PW91 predicts that CoCu$_{2}$Al (#99) (remark: doubtful: it includes the strain energy of another functional's geometry) has a ΔE$_{f}$ of -0.13 eV atom⁻¹.
DFT (PBE) gives Ga2NSb (R3m) a V/N of 19.8 A^3/atom.